Simulation summary

| crystal | symmetry | case | theory | remark | result |
|---|---|---|---|---|---|
| Ni2Al3 | P-3m1 | In in solid solution, chemical-potential range limited by precipitation of the pure elements or by vacancies forming spontaneously, without other compounds as competing phases | optB86b-vdW on r2SCAN geometries | the same calculation in r2SCAN missed its lab check; this route is in doubt | equilibrium activation energy for diffusion by the Ni vacancy mechanism, relative to its most stable site (Ni-rich limit) 6.42 eV; Ni-rich equilibrium activation enthalpy of diffusion via V_Al, with its most stable site as the zero of energy 2.48 eV; Al-rich equilibrium activation enthalpy of diffusion via V_Ni, with its most stable site as the zero of energy 2.30 eV; equilibrium activation energy for diffusion by the Al vacancy mechanism, relative to its most stable site (Al-rich limit) 3.51 eV |
| a free-standing (111) film of 6 cation layers cut from polar orthorhombic (Pca21) HfO2 | - | polar axis c, with 1 × (OH⁻ added on the positive face and H⁺ added on the negative face), doped with 2 Al for Hf and 1 O vacancy per 45 Å² cell, dopants in the outermost cation layer at the polarization's positive face | r2SCAN on r2SCAN+rVV10 geometries | not checked against measurements; includes a lasting rearrangement of the host | E_sol(Al) w.r.t. α-Al₂O₃ and monoclinic HfO2 0.433 eV per Al |
| reaction MoH2Cp2* → MoHCp2* + H* on Mo(110) precovered with 1.7 (Cp) per nm² | - | in-plane cell area 1.75 nm² | rev-vdW-DF2 | this method missed its lab check on clean surfaces' barriers | transition-state destabilisation relative to the clean surface, both energies referenced to the gas (positive = less stable) 0.53 eV |
| alpha-cristobalite SiO2 (101) surface carrying 4.9 × 10¹⁴ single silanols/cm² | - | band of the antisymmetric Si-O stretch of O bonded to two Si (one mode per cell) at the reacting site before the step O-SiMe3* + Sn(NMe2)4 → O-Sn(NMe2)3* + SiMe3(NMe2) (earlier: SiMe3(NMe2) binds at O-H and loses NMe2 as HNMe2), in-plane cell area of 1.6 nm² | GGA-PBEsol | such values missed their lab check in r2SCAN+rVV10 | harmonic normal-mode frequency 1056 cm^-1 |
| monoclinic ZrO2 | P21/c | F on O's site next to Ti on Zr's site, charge 0, spin 1/2, on the O site with 3 Zr at a mean 2.09 Å, about C1 symmetry, nucleus: Ti with 6 O at 2.03 to 2.27 Å and 1 F at 2.14 Å, part of the defect and with the most spin | PBEsol on HSE06 geometries | transition-metal guests' couplings missed their lab check; much of the isotropic part may be the PAW potential's error; the orbital term is left out, and may be large | isotropic HFCC of titanium-47 33.7 MHz |
| sandwich of m-phase HfO2(010) between tungsten (110) slabs (oxygen content raised by 5.6 atoms per nm²) | - | O atom (bonded to 3 W at 2.01 to 2.19 Å; 3.2 Å from the defect's centre; 1.1 Å outside the electrode's outer plane) at La on Hf's site (2.7 Å into the monoclinic HfO2(010) from the electrode's outer plane) in a stack | r2SCAN meta-GGA | one small model of the interface; includes a wider rearrangement of the stack; atoms move off their sites | net atomic charge of O from Bader analysis of the ground state -1.21 e |
| gas-phase oxidative addition TaHCp2 + NH3 → TaH2(NH2)Cp2 | - | - | PBE0-D3(BJ)//ωB97X-D3(BJ) | the same calculation in ωB97M-V missed its lab check on activation energies; strong spin-orbit coupling is left out | activation enthalpy at 298 K relative to the separated reactants on the triplet surface 116.4 kJ mol⁻¹ |
| amorphous In-Ga-Zn oxide (In:Ga:Zn = 3:1:1) | - | O atom (bonded to 2 In, 1 Ga and 1 Zn; 3.19 Å from the defect) at interstitial H (charge -1; as H on metal; nearest metals In at 1.8 Å, In at 2.0 Å, Ga at 3.2 Å, Zn at 3.3 Å and Ga at 3.5 Å) | r2SCAN meta-GGA | not checked against measurements; a learned potential made the glass; usually not the lowest form at this charge; without the cell's charged background, about 0.2 eV higher per unit of positive charge; with the core hole its sign may differ | O 1s binding energy shift without final-state effects, relative to the O average in the defect-free film -0.40 eV; initial-state O 1s core-level binding energy shift relative to the same atom in the defect-free structure -0.02 eV |
| HZO (HfZrO4) | Pc | fluorine at the oxygen position complexed with yttrium at the zirconium position, polar orthorhombic phase, Hf and Zr in alternate (001) planes, charge -1, spin 1/2, on the O site with 1 Hf and 2 Zr at a mean 2.11 Å, about C1 symmetry, nucleus: Zr with 6 O at 2.11 to 2.40 Å and 1 F at 2.19 Å, with the most spin | r2SCAN on HSE06 geometries | this charge is never the stable one | N↑ − N↓ in the atom's Voronoi cell 0.424 electrons |
| gas-phase dissociation Sb(SMe)3 → Sb(SMe)2 + SMe | - | - | ωB97M-V//ωB97X-D3(BJ) | not checked against measurements | BDE(0 K) 2.41 eV |
| dissociation of adsorbed CH3C into adsorbed CH2C and H on the Hf/N-terminated HfN(100) surface | - | - | harmonic transition-state theory on RPBE//rev-vdW-DF2 | - | log10(kf/s⁻¹) at 200 °C 5.5; log10(kf/s⁻¹) at 300 °C 6.7; log10(kf/s⁻¹) at 400 °C 7.6; log10 of the reverse rate constant in s⁻¹ at 300 °C, per site at unit coverages 3.0 |
| thermal ALD of rhodium on the (211) surface of Rh from (methylcyclopentadienyl)(1,3-cyclohexadiene)rhodium and then HCOOH | - | doses: 10 Pa for 2 s then 100 Pa for 10 s, with 5 s purges, chd: 1,3-cyclohexadiene | a mean-field microkinetic model on r2SCAN+rVV10//rev-vdW-DF2 (worse than guessing on published processes) | this model missed its lab check; every site acts as a step edge in the model; the precursor already loosens a ligand as it lands; the model has no sink for the precursor's carbon, so any that stays limits growth; no sign that the precursor is stable; the slab's lower magnetic state isn't used | atomic layer deposition window, upper temperature (scanned 50–400 °C) 400 °C |
| GaAs | F-43m | Fe on Ga's site at the Ga core of the Lomer edge dislocation, Burgers vector 1/2⟨110⟩, line along ⟨110⟩, glide plane (001), core structure: 5/7 ring, one defect per 16.0 Å of line | HSE06 on r2SCAN geometries | not checked against measurements; the crystal between the cell's cores is strongly sheared | equilibrium charge state q at the dislocation core for EF = E_VBM + 47% of Eg -1 e; ground-state charge of the defect in bulk material away from the dislocation, Fermi level 47% of the gap above the valence band edge -1 e; 0/-1 charge-state transition energy in the bulk crystal, away from the dislocation, referenced to the bulk valence band edge 0.36 eV |
| aluminum nitride (AlN) | - | germanium at the aluminum position complexed with a native nitrogen interstitial, charge +1, spin 1/2, about Cs symmetry, nucleus: Al with 4 N at 1.84 to 1.88 Å, 2.54 Å from the atom with the most spin, mean of 2 alike | r2SCAN on HSE06 geometries | - | e²qQ/h of ²⁷Al 9.72 MHz; N↑ − N↓ in the atom's Voronoi cell 0.025 electrons |
| t-ZrO2 (101) slab in vacuum (P42/nmc, 6 cation layers) | - | indexed on a 3.6 × 3.6 × 5.2 Å cell, with 2 H2O taken up on each face, doped with 2 Y for Zr and 1 O vacancy per 45 Å² cell, dopants in the second cation layer | r2SCAN on r2SCAN+rVV10 geometries | the same calculation in r2SCAN+rVV10 missed its lab check; includes a lasting rearrangement of the host | segregation energy relative to the middle of the film (negative = favorable) -0.252 eV per Y |
| transition state of the gas-phase silylation Rh(hfac)(CO)2 + SiHCl3 → Rh(SiCl3)(CO)2 + Hhfac | - | singlet path, step 2 of 2; Hhfac: hexafluoroacetylacetone (enol), hfac: hexafluoroacetylacetonate | ωB97X-D3(BJ) | - | magnitude of the imaginary vibrational frequency 85 cm^-1; internuclear distance R(Rh–H) of the additional bond between the two reactant fragments 1.50 Å; Rh-H MBO (additional reactant–reactant bond) 0.83; q_Hirshfeld (first reactant fragment) 0.07 e |
| aqueous reaction of water with the ZrO2 model cluster Zr(OH)3-OZr(OH)3 that breaks the Zr–O bond | - | no added explicit water, 1 mol L⁻¹ etchant, hydrolytic cleavage path | ωB97M-V/SMD//B3LYP-D4 | this method missed its lab check; the metal has fewer neighbors than in many solids, so may react far more easily than its film; the metal may hold too few waters; ωB97M-V's barriers on metals are below measured ones; forms with a further bridge, which can be much lower, were left out | effective activation Gibbs energy at 25 °C (maximum rise above the lowest preceding minimum, reactants included) 54.4 kJ mol⁻¹; decadic logarithm of the Eyring–Polanyi rate per bond in s⁻¹ at 25 °C in neat water 3.3 |
| amorphous HfO2 with 6.7 F per nm² | - | C atom (bonded to 3 H and Al, and to Hf of the surface) of intact adsorbed AlMe3, coverage 0.84 per nm² | PBEsol ΔSCF on r2SCAN+rVV10 geometries | not checked against measurements; one small patch, and a learned potential made the glass; the surface is metastable, as it has a lower form | C 1s XPS chemical shift vs. gas-phase Al(CH3)3 (its C bonded to 3 H and Al) -0.34 eV |
| Fe_3 on bare Ge(100)-p(2×2) featuring buckled surface dimers, no passivation | - | lowest-energy structure found, surface reactions included | r2SCAN+rVV10 | may include a change of the surface itself; an atom lies within the surface; the lowest form lies wholly beneath the top layer; it reacts with the surface, and a lower structure may well be missing | minimum Fe–Fe distance within the cluster 2.53 Å; min. distance to a surface germanium atom 2.38 Å; Bader charge transfer from the cluster to the support (positive when the cluster loses electrons) 0.69 e; ms of the cluster (Hirshfeld, net) 7.1 μ_B; cluster–support adhesion energy, E_adh (gas-phase cluster fixed in the adsorbed geometry as reference, positive for binding) 8.46 eV |
| Si/Sn co-doped tetragonal ZrO2 (P42/nmc) with 3.12% Si and 3.12% Sn on the cation sites | - | fully relaxed, single Zr30SiSnO64 SQS | GGA-PBEsol | the same calculation in r2SCAN+rVV10 missed its lab check | energy referenced to the polar Pca21 structure -12.9 meV per formula unit |
| amorphous ternary oxide containing gallium and zinc in a mole ratio of 2 to 1 | - | Zn atom (bonded to 4 O; 3.54 Å from the defect) at interstitial H (charge +1; as a hydroxyl; nearest metals Zn at 2.3 Å, Ga at 2.4 Å, Ga at 2.9 Å, Zn at 3.0 Å and Ga at 3.1 Å) | r2SCAN meta-GGA | not checked against measurements; a learned potential made the glass; includes a lasting rearrangement of the glass; without the cell's charged background, about 0.2 eV higher per unit of positive charge; with the core hole its sign may differ | Zn 1s binding energy shift without final-state effects, relative to the Zn average in the defect-free film 0.86 eV; initial-state Zn 1s core-level binding energy shift relative to the same atom in the defect-free structure 0.02 eV |
| Si(100)-(2×1), with one H on each dimer atom | - | band of the rock of CH3 bonded to N (mixed with the antisymmetric deformation of CH3 bonded to N; the highest in wavenumber of 3 such; one mode per cell) at the reacting site after the step Si-H* + Mo(NtBu)2(NMe2)2 → Si-Mo(NtBu)2(NMe2)* + HNMe2, 1.2 nm² cell | GGA-PBEsol | the product may have lower forms | harmonic normal-mode frequency 1224 cm^-1 |
| reaction Ru(tmm)(CO)3* → Ru(CH2C(CH)CH2)(CO)3* + H* on Ru(10-15) precovered with 2.4 tmm per nm² | - | 1.69 nm² cell, tmm: trimethylenemethane | harmonic transition-state theory on RPBE//rev-vdW-DF2 | a ligand is bound by another atom than usual; the barrier may be far too high, as the path may not begin at the reactant's lowest pose; may be too fast, as any rise to the separated fragments isn't counted; the reactant is unbound in this method, so this means little | log10(kf/s⁻¹) at 200 °C 7.3; log10(kf/s⁻¹) at 300 °C 8.6; log10(kf/s⁻¹) at 400 °C 9.5 |
| beta-silicon nitride | - | hafnium at the silicon position complexed with a nitrogen vacancy, N site, CN = 3 (Si), d_avg = 1.74 Å, M = 1 μB (q = -2), 0 μB (q = -3) | DD-r2SCAN | such values missed their lab check | lattice relaxation energy in charge state -2, starting from the relaxed structure of charge state -3 1.16 eV; dimensionless Huang–Rhys coupling constant S for the defect relaxing in charge state -2 from its charge -3 geometry 21; effective mode energy in charge state -2, one-dimensional -2/-3 configuration coordinate 49 meV; lattice relaxation energy in charge state -3, starting from the relaxed structure of charge state -2 0.72 eV; dimensionless Huang–Rhys coupling constant S for the defect relaxing in charge state -3 from its charge -2 geometry 16; effective mode energy in charge state -3, one-dimensional -2/-3 configuration coordinate 35 meV |